First-principles data

CCSD(T)//ωB97X-D3(BJ) predicts that gaseous Zr(SH)3 (name: tris(sulfanyl)zirconium) (remark: not checked against measurements) has an ionization energy without geometry relaxation of 7.35 eV, an ionization energy (adiabatic) of 7.02 eV, an EA_vert of 1.31 eV, an electron affinity (adiabatic, anion rearranged) of 3.46 eV and a vertical electron detachment energy of the rearranged anion of 4.77 eV.